Relaxed structures from a DFT study of Fe on Si's site at the C core of the basal 30° Shockley partial in SiC (P63mc)

They can include metastable forms and reference structures, such as a clean host or a free molecule. Learned potentials proposed many of the starting structures, and made any amorphous part.

The defect in the dipole's cell (C448FeSi447, net moment 4 μB), relaxed in r2SCAN:
896
Lattice="19.1785 -20.1684 -0.681 18.2296 20.1684 0.7312 0 0 12.3107" pbc="T T T"
Si 11.852 0.271 0.042
Si 20.816 -2.199 0.133
C 15.391 -0.33 0.084
C 17.272 -17.958 0.195
Si 20.838 -17.333 0.204
C 20.895 -5.353 0.242
Si 19.104 -4.729 0.228
C 19.05 -2.834 0.157
C 24.431 -2.799 0.185
Si 15.488 -2.219 0.19
Si 26.208 -2.137 0.197
C 15.554 -15.435 0.287
C 20.89 -15.442 0.254
Si 19.116 -14.809 0.263
C 19.143 -12.914 0.293
C 24.503 -12.92 0.319
Si 15.586 -12.288 0.325
Si 20.927 -12.29 0.295
C 15.593 -10.404 0.325
C 20.933 -10.398 0.305
Si 17.369 -9.772 0.303
Si 22.714 -9.761 0.326
C 17.361 -7.879 0.284
C 22.706 -7.86 0.319
Si 15.581 -7.261 0.298
Si 20.918 -7.244 0.285
C 15.56 -5.375 0.27
Si 13.779 -4.755 0.308
Si 24.472 -4.695 0.279
C 13.738 -2.861 0.271
Si 10.236 -2.313 0.325
C 13.807 -12.904 0.364
C 10.257 -10.392 0.425
C 26.289 -10.398 0.388
Si 12.036 -9.774 0.374
C 12.031 -7.891 0.354
Si 10.251 -7.285 0.414
Si 26.284 -7.209 0.394
C 10.245 -5.411 0.415
C 26.28 -5.298 0.36
Si 28.072 -9.764 0.453
C 28.067 -7.852 0.479
Si 8.473 -4.784 0.487
Si 29.895 -4.697 0.545
C 8.473 -2.899 0.519
C 31.673 -5.349 0.598
C 29.94 -2.8 0.605
Si 4.985 -2.219 0.648
Si 8.636 0.281 0.593
C 3.212 -2.855 0.665
Si 31.754 -2.191 0.691
C 5.03 -0.354 0.82
C 31.88 -0.297 0.839
Si 3.317 0.308 0.792
Si 35.421 0.32 0.84
Si 30.143 0.344 0.912
C 3.427 2.201 0.888
C 8.854 2.132 0.996
C 30.203 2.242 1.027
Si 7.063 2.827 0.968
Si 33.741 2.845 0.964
C 7.104 4.717 1.02
Si 5.31 5.346 0.975
Si 7.114 7.866 1.046
Si 28.481 2.971 1.143
Si 10.7 5.303 1.126
Si 32.019 5.374 1.07
C 10.691 7.217 1.127
C 28.492 4.827 1.163
Si 26.711 5.419 1.24
C 26.709 7.296 1.231
Si 12.474 7.856 1.208
Si 28.489 7.904 1.171
C 12.466 9.756 1.217
Si 24.926 10.396 1.225
C 24.928 12.278 1.219
Si 12.473 12.925 1.249
C 24.998 2.252 1.316
C 12.499 4.687 1.26
C 23.183 4.751 1.322
Si 16.078 5.35 1.328
Si 21.405 5.371 1.342
C 16.053 7.246 1.284
C 21.384 7.262 1.309
Si 17.828 7.875 1.304
Si 23.154 7.894 1.283
C 17.818 9.763 1.292
C 23.15 9.773 1.264
Si 14.249 10.391 1.262
Si 19.596 10.396 1.291
C 14.253 12.291 1.282
C 19.602 12.288 1.299
Si 17.827 12.913 1.308
Si 23.156 12.903 1.267
C 17.851 14.802 1.339
C 23.17 14.785 1.298
Si 16.08 15.437 1.339
Si 21.406 15.424 1.335
Si 25.073 0.352 1.437
C 14.34 2.191 1.421
C 19.706 2.215 1.427
Si 12.525 2.789 1.354
Si 17.918 2.836 1.426
Si 23.223 2.864 1.371
C 17.866 4.725 1.358
C 16.131 17.333 1.402
Si 17.921 17.962 1.419
C 23.341 -0.297 1.526
Si 19.805 0.32 1.534
C 18.001 19.857 1.499
C 18.057 -0.322 1.573
Si 14.447 0.299 1.596
C 19.93 -17.959 1.727
Si 18.167 -17.328 1.743
C 16.391 -2.846 1.729
C 21.728 -2.822 1.695
Si 18.148 -2.21 1.684
Si 23.5 -2.181 1.689
C 12.653 -0.35 1.686
C 18.217 -15.439 1.797
Si 16.448 -14.805 1.826
Si 21.795 -14.814 1.803
C 21.82 -12.915 1.832
Si 18.253 -12.29 1.836
C 18.26 -10.402 1.841
Si 20.039 -9.768 1.84
C 14.693 -7.88 1.846
C 20.03 -7.871 1.825
Si 18.247 -7.253 1.816
C 18.224 -5.365 1.779
C 23.58 -5.333 1.82
Si 16.439 -4.739 1.79
Si 21.781 -4.717 1.775
C 27.206 -2.72 1.817
Si 12.822 -2.233 1.8
C 16.472 -12.913 1.856
Si 12.925 -12.275 1.913
Si 23.607 -12.29 1.855
C 12.928 -10.398 1.905
C 23.61 -10.393 1.872
Si 14.702 -9.771 1.866
Si 25.394 -9.756 1.917
C 25.387 -7.845 1.922
Si 12.912 -7.266 1.881
Si 23.597 -7.229 1.863
C 12.891 -5.378 1.863
Si 11.109 -4.756 1.937
Si 27.191 -4.653 1.905
C 11.059 -2.829 1.939
Si 9.364 -9.775 1.972
C 9.361 -7.899 1.958
Si 7.588 -7.277 2.017
Si 28.966 -7.221 2.035
C 7.596 -5.401 2.038
C 28.975 -5.316 2.052
Si 5.835 -4.752 2.1
Si 7.656 -2.254 2.106
Si 29.052 -2.158 2.145
Si 32.581 -4.722 2.161
C 5.873 -2.86 2.157
C 32.632 -2.825 2.229
Si 2.343 -2.209 2.216
C 7.817 -0.36 2.185
Si 34.431 -2.201 2.268
C 2.403 -0.314 2.306
Si 0.659 0.319 2.324
Si 6.014 0.298 2.279
Si 27.635 0.55 2.348
C 34.521 -0.306 2.369
Si 32.763 0.329 2.404
Si 4.347 2.823 2.441
C 29.274 -0.293 2.456
C 6.13 2.186 2.459
C 32.846 2.219 2.498
C 4.397 4.717 2.495
Si 9.786 2.736 2.626
Si 31.094 2.861 2.567
C 9.796 4.654 2.632
C 31.127 4.75 2.615
Si 8.008 5.328 2.574
C 8.012 7.235 2.594
C 27.62 2.368 2.706
Si 29.371 5.418 2.694
C 29.378 7.295 2.703
Si 9.796 7.857 2.657
C 9.789 9.761 2.682
Si 11.571 10.396 2.747
Si 25.852 2.917 2.825
C 25.828 4.79 2.798
Si 13.397 5.331 2.8
Si 24.055 5.395 2.844
C 13.376 7.233 2.762
C 18.721 7.253 2.85
C 24.044 7.28 2.82
Si 15.155 7.866 2.811
Si 20.494 7.882 2.845
Si 25.818 7.902 2.776
C 15.144 9.759 2.807
C 20.486 9.767 2.829
C 25.816 9.775 2.756
Si 16.926 10.393 2.829
Si 22.262 10.399 2.808
C 11.57 12.303 2.773
C 16.931 12.29 2.842
C 22.266 12.286 2.808
Si 15.153 12.915 2.831
Si 20.494 12.911 2.838
C 11.61 2.14 2.897
C 22.356 2.229 2.93
Si 15.24 2.824 2.949
C 15.192 4.714 2.867
C 20.527 4.734 2.893
Si 18.746 5.36 2.889
C 15.177 14.807 2.863
C 20.514 14.797 2.869
Si 18.747 15.434 2.888
C 18.792 17.327 2.947
C 26.054 -0.247 2.99
Si 22.445 0.334 3.046
C 17.037 2.205 2.974
Si 20.577 2.846 2.952
C 15.4 -0.334 3.127
C 20.698 -0.312 3.092
Si 17.147 0.31 3.086
C 19.048 -2.834 3.238
Si 20.813 -2.199 3.213
C 17.271 -17.956 3.273
Si 20.837 -17.333 3.278
C 20.89 -15.442 3.331
Si 19.115 -14.809 3.34
C 15.561 -5.375 3.344
C 20.894 -5.353 3.321
Si 19.103 -4.729 3.307
C 13.738 -2.866 3.326
C 24.447 -2.786 3.262
Si 15.488 -2.222 3.254
Si 26.236 -2.117 3.281
Si 11.79 0.257 3.291
C 15.554 -15.434 3.364
C 13.807 -12.904 3.442
C 19.142 -12.913 3.371
C 24.502 -12.92 3.397
Si 15.586 -12.288 3.402
Si 20.927 -12.289 3.372
C 15.593 -10.404 3.4
C 20.932 -10.398 3.382
Si 17.369 -9.772 3.38
Si 22.714 -9.762 3.404
C 12.032 -7.892 3.431
C 17.361 -7.879 3.36
C 22.705 -7.861 3.397
Si 15.582 -7.261 3.375
Si 20.917 -7.244 3.363
C 26.282 -5.298 3.436
Si 13.78 -4.757 3.38
Si 24.478 -4.689 3.356
C 10.257 -10.39 3.503
C 26.288 -10.398 3.466
Si 12.037 -9.775 3.45
Si 28.071 -9.764 3.531
Si 10.252 -7.287 3.482
Si 26.285 -7.209 3.471
C 10.245 -5.415 3.486
C 28.067 -7.852 3.556
Si 8.473 -4.79 3.576
Si 29.893 -4.699 3.627
C 8.471 -2.915 3.633
Si 10.225 -2.314 3.588
C 31.672 -5.349 3.676
C 3.219 -2.845 3.735
C 29.936 -2.802 3.695
Si 4.997 -2.218 3.713
Si 31.748 -2.187 3.776
C 5.081 -0.323 3.8
Si 3.326 0.311 3.84
Si 8.592 0.267 3.832
C 31.861 -0.293 3.935
Si 35.421 0.321 3.92
Si 30.103 0.352 4.007
C 3.429 2.203 3.958
Si 7.038 2.809 4.034
Si 33.741 2.846 4.041
C 8.815 2.143 4.087
C 30.206 2.24 4.111
C 7.086 4.702 4.085
Si 5.303 5.346 4.05
Si 32.02 5.375 4.148
Si 7.113 7.867 4.125
C 10.217 -0.505 4.151
Si 28.475 2.927 4.23
C 28.487 4.802 4.245
Si 10.704 5.303 4.2
C 10.693 7.217 4.204
Si 28.488 7.906 4.249
C 12.506 4.691 4.331
Si 26.713 5.414 4.318
C 26.71 7.293 4.308
Si 12.475 7.855 4.285
C 12.466 9.756 4.295
C 23.15 9.774 4.341
Si 14.249 10.391 4.34
Si 24.926 10.398 4.302
C 24.928 12.28 4.295
Si 12.472 12.924 4.327
Si 23.157 12.906 4.341
C 24.998 2.261 4.39
Si 12.54 2.799 4.425
Si 23.224 2.865 4.446
C 17.865 4.724 4.436
C 23.182 4.752 4.399
Si 16.077 5.348 4.406
Si 21.405 5.371 4.419
C 16.052 7.245 4.362
C 21.384 7.263 4.386
Si 17.828 7.875 4.382
Si 23.154 7.894 4.36
C 17.818 9.763 4.37
Si 19.596 10.396 4.369
C 14.253 12.291 4.36
C 19.602 12.289 4.376
Si 17.827 12.913 4.386
C 17.851 14.803 4.417
C 23.172 14.789 4.368
Si 16.081 15.437 4.417
Si 21.409 15.43 4.409
Si 25.112 0.369 4.498
C 14.359 2.192 4.494
C 19.703 2.214 4.506
Si 17.915 2.834 4.504
C 16.131 17.333 4.479
Si 17.921 17.963 4.497
C 23.362 -0.289 4.587
Si 19.795 0.319 4.613
C 17.998 19.858 4.582
C 12.847 -0.365 4.745
C 18.039 -0.32 4.653
Si 14.536 0.298 4.659
C 19.936 -17.961 4.804
Si 18.17 -17.33 4.821
C 16.38 -2.842 4.807
C 21.732 -2.82 4.769
Si 18.141 -2.209 4.762
Si 23.505 -2.174 4.762
C 18.218 -15.44 4.875
Si 16.448 -14.806 4.904
Si 21.792 -14.811 4.881
C 16.472 -12.912 4.933
C 21.819 -12.913 4.91
Si 18.253 -12.29 4.914
Si 23.607 -12.292 4.934
C 18.26 -10.402 4.919
Si 14.708 -9.777 4.944
Si 20.039 -9.768 4.918
C 14.705 -7.894 4.923
C 20.029 -7.872 4.903
Si 18.245 -7.253 4.894
Si 23.597 -7.229 4.939
C 12.926 -5.418 4.94
C 18.22 -5.364 4.857
C 23.582 -5.333 4.894
Si 16.434 -4.738 4.869
Si 21.783 -4.716 4.852
C 27.197 -2.73 4.898
Si 12.871 -2.26 4.875
Si 12.925 -12.275 4.991
C 12.929 -10.397 4.983
C 23.61 -10.395 4.95
Si 25.394 -9.756 4.995
C 9.364 -7.892 5.037
C 25.388 -7.844 5
Si 12.929 -7.286 4.958
Si 11.152 -4.838 5.011
Si 27.188 -4.656 4.983
C 11.165 -3.008 5.011
Si 9.366 -9.772 5.051
Si 7.587 -7.28 5.096
Si 28.965 -7.223 5.113
C 7.589 -5.407 5.117
C 28.973 -5.32 5.131
Si 5.827 -4.759 5.176
Si 32.583 -4.723 5.238
C 5.842 -2.873 5.234
Si 7.599 -2.251 5.188
Si 29.022 -2.147 5.224
C 32.636 -2.828 5.305
Si 2.354 -2.211 5.293
Si 34.433 -2.201 5.345
C 7.615 -0.357 5.284
C 2.437 -0.315 5.376
C 34.527 -0.306 5.445
Si 0.675 0.316 5.399
Si 5.93 0.305 5.366
C 29.162 -0.262 5.517
Si 32.774 0.331 5.474
C 6.105 2.191 5.535
Si 4.336 2.831 5.519
C 32.85 2.221 5.576
Si 31.098 2.863 5.642
C 4.391 4.721 5.573
Si 8.005 5.314 5.644
Si 9.803 2.745 5.688
C 9.8 4.657 5.705
C 31.128 4.752 5.692
C 8.01 7.226 5.668
Si 9.794 7.853 5.734
C 27.592 2.372 5.779
Si 29.373 5.42 5.764
C 13.376 7.231 5.84
C 29.379 7.296 5.777
C 9.788 9.759 5.759
C 25.817 9.777 5.833
Si 11.57 10.395 5.825
C 10.245 -0.514 5.888
Si 25.838 2.928 5.9
C 15.191 4.713 5.948
C 25.823 4.797 5.877
Si 13.396 5.328 5.881
Si 24.052 5.399 5.922
C 18.722 7.253 5.927
C 24.043 7.282 5.897
Si 15.155 7.866 5.889
Si 20.494 7.882 5.923
Si 25.818 7.902 5.852
C 15.144 9.759 5.885
C 20.486 9.767 5.906
Si 16.926 10.393 5.906
Si 22.262 10.399 5.884
C 11.569 12.302 5.851
C 16.931 12.289 5.919
C 22.267 12.287 5.884
Si 15.153 12.915 5.909
Si 20.495 12.912 5.914
C 15.178 14.806 5.94
C 20.517 14.799 5.945
C 25.947 -0.285 6.047
C 11.64 2.157 5.955
C 22.36 2.229 6.007
Si 15.237 2.824 6.03
Si 20.578 2.846 6.029
C 20.529 4.734 5.97
Si 18.747 5.359 5.967
Si 18.749 15.435 5.965
C 18.797 17.329 6.024
Si 22.456 0.335 6.114
Si 27.59 0.553 6.142
C 17.036 2.206 6.056
C 15.394 -0.33 6.239
C 20.705 -0.312 6.165
Si 11.868 0.267 6.196
Si 17.144 0.311 6.185
C 19.049 -2.834 6.313
C 24.431 -2.799 6.341
Si 15.489 -2.219 6.345
Si 20.816 -2.199 6.288
C 17.273 -17.958 6.352
Si 20.84 -17.335 6.358
C 15.555 -15.435 6.443
C 20.891 -15.444 6.41
Si 19.117 -14.81 6.419
C 19.143 -12.914 6.448
C 17.361 -7.879 6.44
Si 20.918 -7.244 6.44
C 15.561 -5.375 6.425
C 20.895 -5.353 6.398
Si 19.103 -4.729 6.384
Si 24.472 -4.695 6.434
C 13.739 -2.862 6.426
Si 26.208 -2.137 6.353
C 13.807 -12.904 6.52
C 24.504 -12.926 6.474
Si 15.586 -12.289 6.481
Si 20.927 -12.29 6.45
C 15.593 -10.404 6.481
C 20.933 -10.398 6.46
C 26.288 -10.4 6.542
Si 12.037 -9.775 6.53
Si 17.37 -9.773 6.459
Si 22.714 -9.762 6.482
C 12.033 -7.893 6.509
C 22.705 -7.86 6.474
Si 15.582 -7.261 6.453
Si 26.284 -7.209 6.549
C 26.28 -5.298 6.515
Si 13.78 -4.756 6.463
Si 10.248 -2.318 6.482
C 10.258 -10.392 6.58
Si 28.071 -9.765 6.608
C 28.066 -7.853 6.634
Si 10.253 -7.287 6.569
C 10.249 -5.415 6.571
Si 8.478 -4.788 6.642
Si 29.895 -4.698 6.7
C 8.486 -2.91 6.678
Si 8.67 0.249 6.731
C 31.673 -5.349 6.753
C 3.219 -2.85 6.819
C 29.94 -2.8 6.76
Si 4.998 -2.227 6.797
Si 31.753 -2.191 6.847
C 5.077 -0.332 6.893
Si 3.33 0.308 6.937
C 31.88 -0.297 6.995
Si 35.423 0.32 6.997
C 3.43 2.199 7.039
Si 30.143 0.344 7.067
C 8.852 2.116 7.144
Si 7.054 2.788 7.104
Si 33.742 2.845 7.12
Si 5.306 5.338 7.127
C 30.203 2.243 7.182
C 7.094 4.686 7.159
Si 32.019 5.374 7.226
Si 7.113 7.865 7.2
Si 28.481 2.971 7.298
C 28.492 4.827 7.319
Si 10.702 5.302 7.279
C 10.692 7.216 7.281
Si 28.489 7.903 7.327
C 12.5 4.686 7.414
Si 26.711 5.419 7.395
C 16.053 7.246 7.439
C 26.709 7.296 7.386
Si 12.474 7.856 7.363
Si 23.154 7.894 7.438
C 12.466 9.756 7.373
C 17.818 9.763 7.447
C 23.15 9.773 7.419
Si 14.249 10.391 7.418
Si 19.596 10.396 7.446
Si 24.927 10.396 7.38
C 14.253 12.291 7.438
C 24.928 12.277 7.373
Si 12.473 12.924 7.404
Si 23.157 12.902 7.42
C 23.172 14.783 7.448
C 24.998 2.252 7.471
Si 12.528 2.789 7.507
Si 23.223 2.864 7.527
C 17.866 4.725 7.513
C 23.183 4.751 7.477
Si 16.078 5.35 7.483
Si 21.405 5.371 7.497
C 21.384 7.262 7.464
Si 17.829 7.875 7.459
C 19.602 12.289 7.452
Si 17.827 12.913 7.462
C 17.851 14.803 7.494
Si 16.081 15.438 7.494
Si 21.409 15.426 7.489
Si 25.072 0.352 7.593
C 14.342 2.19 7.576
C 19.706 2.215 7.583
Si 17.918 2.836 7.582
C 16.132 17.333 7.557
Si 17.922 17.962 7.573
C 18.057 -0.322 7.729
C 23.341 -0.297 7.681
Si 19.805 0.32 7.69
C 18.005 19.857 7.657
C 21.728 -2.822 7.85
Si 18.148 -2.21 7.84
Si 23.5 -2.181 7.845
C 12.663 -0.351 7.843
Si 14.452 0.299 7.752
C 19.939 -17.962 7.884
Si 18.173 -17.331 7.9
C 18.224 -5.365 7.935
Si 16.439 -4.739 7.946
Si 21.781 -4.717 7.931
C 16.391 -2.846 7.885
C 18.219 -15.441 7.952
Si 16.45 -14.807 7.982
Si 21.798 -14.818 7.958
C 16.473 -12.914 8.011
C 21.821 -12.918 7.987
Si 18.254 -12.291 7.992
Si 23.608 -12.293 8.01
C 18.261 -10.403 7.996
C 23.61 -10.395 8.027
Si 14.703 -9.772 8.022
Si 20.039 -9.768 7.996
C 14.694 -7.881 8.001
C 20.03 -7.872 7.981
Si 12.913 -7.267 8.036
Si 18.247 -7.253 7.972
Si 23.597 -7.229 8.018
C 12.893 -5.379 8.019
C 23.58 -5.333 7.975
C 27.206 -2.72 7.972
Si 12.826 -2.234 7.957
Si 12.925 -12.276 8.069
C 12.928 -10.398 8.061
Si 9.365 -9.777 8.128
Si 25.394 -9.757 8.072
C 9.363 -7.902 8.113
C 25.387 -7.846 8.077
Si 11.112 -4.759 8.092
Si 27.191 -4.653 8.06
C 11.064 -2.832 8.097
Si 7.59 -7.283 8.172
Si 28.966 -7.222 8.191
C 7.599 -5.409 8.192
C 28.975 -5.316 8.208
Si 5.839 -4.765 8.249
Si 32.581 -4.722 8.316
C 5.88 -2.88 8.3
Si 7.663 -2.266 8.256
Si 29.051 -2.159 8.301
C 7.832 -0.372 8.326
C 32.632 -2.825 8.384
Si 2.348 -2.216 8.37
Si 34.432 -2.201 8.423
Si 6.035 0.276 8.422
C 2.427 -0.321 8.456
C 34.522 -0.306 8.524
Si 0.672 0.316 8.479
Si 27.635 0.55 8.504
C 29.274 -0.293 8.612
Si 32.763 0.329 8.56
C 6.134 2.168 8.615
Si 4.354 2.813 8.597
C 32.847 2.219 8.654
Si 31.094 2.861 8.723
C 4.4 4.709 8.651
Si 8.005 5.318 8.718
C 8.011 7.229 8.742
Si 9.789 2.737 8.771
C 9.796 4.653 8.781
C 31.127 4.75 8.771
Si 29.372 5.418 8.85
Si 9.795 7.855 8.81
C 9.788 9.759 8.837
C 27.62 2.368 8.861
C 13.376 7.232 8.917
C 29.378 7.295 8.858
Si 25.818 7.901 8.931
C 25.816 9.775 8.911
Si 11.57 10.395 8.902
C 11.57 12.302 8.929
C 11.612 2.139 9.049
Si 25.852 2.917 8.98
C 15.192 4.714 9.023
C 20.527 4.734 9.048
C 25.828 4.79 8.953
Si 13.397 5.331 8.955
Si 18.746 5.359 9.045
Si 24.055 5.395 8.999
C 18.721 7.253 9.005
C 24.044 7.28 8.975
Si 15.155 7.866 8.966
Si 20.494 7.882 9
C 15.144 9.759 8.962
C 20.486 9.767 8.983
Si 16.926 10.393 8.984
Si 22.262 10.398 8.962
C 16.931 12.29 8.997
C 22.267 12.285 8.962
Si 15.153 12.915 8.986
Si 20.494 12.909 8.991
C 15.178 14.807 9.018
C 20.514 14.794 9.021
Si 18.748 15.432 9.042
C 26.054 -0.247 9.146
C 17.037 2.205 9.13
C 22.356 2.229 9.085
Si 15.24 2.824 9.105
Si 20.577 2.846 9.107
C 18.794 17.326 9.101
C 20.698 -0.312 9.248
Si 17.147 0.31 9.243
Si 22.445 0.334 9.202
C 15.399 -0.334 9.286
C 17.273 -17.958 9.428
Si 20.849 -17.341 9.437
C 19.048 -2.834 9.393
C 24.447 -2.787 9.417
Si 15.489 -2.222 9.411
Si 20.813 -2.199 9.368
Si 26.236 -2.117 9.436
Si 11.795 0.258 9.44
C 15.555 -15.435 9.52
C 20.896 -15.448 9.488
Si 19.119 -14.813 9.496
C 19.144 -12.916 9.526
Si 20.928 -12.291 9.527
C 20.933 -10.399 9.538
Si 17.37 -9.773 9.535
C 17.361 -7.879 9.516
Si 15.582 -7.261 9.53
Si 20.917 -7.244 9.518
C 15.561 -5.375 9.5
C 20.894 -5.353 9.477
Si 13.78 -4.757 9.536
Si 19.103 -4.729 9.463
Si 24.478 -4.689 9.511
C 13.739 -2.866 9.484
C 13.808 -12.904 9.597
C 24.502 -12.922 9.552
Si 15.587 -12.289 9.557
C 15.593 -10.404 9.555
C 26.289 -10.4 9.62
Si 12.037 -9.775 9.606
Si 22.714 -9.763 9.559
C 12.033 -7.893 9.586
C 22.705 -7.861 9.552
Si 10.252 -7.288 9.637
Si 26.285 -7.209 9.626
C 10.246 -5.416 9.642
C 26.282 -5.298 9.591
C 10.257 -10.391 9.659
Si 28.071 -9.765 9.686
C 28.067 -7.853 9.711
Si 8.473 -4.796 9.731
Si 10.224 -2.317 9.741
C 31.672 -5.35 9.831
Si 29.893 -4.699 9.782
C 8.469 -2.921 9.788
Si 4.992 -2.262 9.849
C 3.211 -2.864 9.89
C 29.936 -2.802 9.85
Si 31.748 -2.187 9.931
C 5.083 -0.407 9.874
Si 3.346 0.295 10.008
Si 8.604 0.281 9.951
C 31.86 -0.293 10.09
Si 35.424 0.32 10.074
C 3.449 2.188 10.121
Si 30.102 0.352 10.162
C 8.826 2.147 10.237
Si 7.052 2.81 10.193
Si 33.742 2.845 10.196
C 7.092 4.708 10.232
Si 5.306 5.344 10.205
C 10.216 -0.506 10.291
C 30.206 2.24 10.266
Si 32.021 5.374 10.303
Si 7.113 7.864 10.277
Si 28.475 2.927 10.385
C 28.487 4.802 10.4
Si 10.702 5.303 10.354
C 10.692 7.216 10.358
Si 12.474 7.855 10.44
Si 28.488 7.905 10.405
C 24.998 2.261 10.545
C 12.504 4.691 10.486
Si 26.713 5.414 10.474
C 16.052 7.245 10.517
C 21.384 7.263 10.541
C 26.71 7.293 10.463
Si 17.828 7.874 10.537
Si 23.154 7.894 10.515
C 12.466 9.755 10.45
C 17.818 9.763 10.525
C 23.15 9.773 10.496
Si 14.249 10.391 10.495
Si 19.596 10.395 10.524
Si 24.927 10.396 10.457
C 14.253 12.291 10.515
C 19.602 12.288 10.531
C 24.929 12.277 10.45
Si 12.472 12.924 10.482
Si 17.827 12.912 10.541
Si 23.157 12.902 10.496
C 23.172 14.784 10.522
C 14.357 2.192 10.649
Si 12.539 2.799 10.579
Si 23.224 2.865 10.602
C 17.864 4.724 10.592
C 23.182 4.752 10.554
Si 16.076 5.348 10.561
Si 21.405 5.371 10.574
C 17.852 14.802 10.572
Si 16.081 15.437 10.572
Si 21.404 15.418 10.564
C 16.132 17.332 10.634
C 23.362 -0.289 10.742
Si 25.112 0.369 10.653
C 19.703 2.214 10.662
Si 17.915 2.834 10.66
Si 17.922 17.961 10.651
C 18.004 19.856 10.734
C 18.039 -0.32 10.809
Si 14.531 0.298 10.817
Si 19.795 0.319 10.769
C 21.733 -2.82 10.925
Si 18.141 -2.209 10.918
Si 23.505 -2.174 10.917
C 12.836 -0.364 10.905
C 19.939 -17.964 10.96
Si 18.172 -17.332 10.976
C 18.219 -15.442 11.03
Si 21.794 -14.813 11.037
Si 18.245 -7.253 11.05
C 18.22 -5.364 11.013
C 23.582 -5.334 11.05
Si 16.434 -4.737 11.024
Si 21.783 -4.716 11.007
C 16.38 -2.842 10.964
Si 12.868 -2.26 11.032
Si 16.449 -14.807 11.059
C 16.472 -12.913 11.089
C 21.82 -12.914 11.066
Si 12.925 -12.275 11.146
Si 18.254 -12.291 11.069
Si 23.608 -12.292 11.089
C 12.929 -10.397 11.138
C 18.26 -10.402 11.074
C 23.611 -10.394 11.105
Si 14.707 -9.777 11.099
Si 20.039 -9.768 11.073
Si 25.394 -9.757 11.149
C 14.704 -7.893 11.079
C 20.029 -7.872 11.059
Si 12.929 -7.286 11.114
Si 23.597 -7.229 11.094
C 12.924 -5.417 11.096
Si 27.188 -4.656 11.138
C 27.197 -2.73 11.053
Si 9.366 -9.772 11.206
C 9.364 -7.892 11.192
C 25.388 -7.845 11.155
Si 11.15 -4.835 11.168
C 11.16 -3.004 11.168
Si 7.587 -7.282 11.252
Si 28.965 -7.223 11.269
C 7.587 -5.409 11.273
C 28.973 -5.32 11.286
Si 5.823 -4.767 11.335
Si 7.58 -2.263 11.329
Si 32.583 -4.723 11.393
C 5.83 -2.882 11.391
Si 2.353 -2.219 11.449
Si 29.022 -2.147 11.379
C 7.637 -0.353 11.395
C 32.637 -2.828 11.46
Si 34.434 -2.202 11.5
C 2.438 -0.323 11.533
Fe 5.891 0.341 11.505
C 34.527 -0.307 11.598
Si 0.677 0.313 11.553
Si 32.775 0.331 11.628
C 29.162 -0.262 11.672
C 32.85 2.22 11.73
C 6.159 2.284 11.733
Si 4.352 2.824 11.69
C 4.396 4.723 11.73
Si 9.804 2.749 11.843
Si 31.098 2.863 11.797
C 31.128 4.751 11.847
Si 8.006 5.321 11.8
C 8.011 7.231 11.822
C 27.591 2.372 11.934
C 9.8 4.66 11.86
Si 29.373 5.42 11.919
C 29.379 7.296 11.932
Si 9.795 7.854 11.889
C 9.788 9.759 11.915
C 10.215 -0.508 12.036
C 25.822 4.797 12.032
Si 13.394 5.328 12.037
C 13.375 7.231 11.996
Si 15.154 7.866 12.044
Si 25.818 7.902 12.008
C 15.144 9.758 12.04
C 25.817 9.777 11.989
Si 11.571 10.395 11.98
Si 22.262 10.399 12.04
C 11.57 12.302 12.006
C 22.268 12.287 12.041
C 11.637 2.159 12.111
Si 25.838 2.928 12.055
C 15.19 4.713 12.104
C 20.529 4.734 12.125
Si 18.747 5.359 12.122
Si 24.052 5.399 12.077
C 18.722 7.253 12.083
C 24.043 7.282 12.053
Si 20.494 7.882 12.078
C 20.486 9.767 12.062
Si 16.926 10.393 12.062
C 16.931 12.289 12.075
Si 15.153 12.915 12.064
Si 20.494 12.909 12.071
C 15.179 14.806 12.095
C 20.515 14.793 12.102
Si 18.748 15.432 12.12
C 25.947 -0.285 12.202
C 17.034 2.206 12.212
C 22.36 2.229 12.162
Si 15.235 2.823 12.185
Si 20.578 2.846 12.184
C 18.796 17.327 12.179
C 20.706 -0.312 12.32
Si 17.143 0.311 12.34
Si 22.456 0.335 12.269
Si 27.59 0.553 12.298
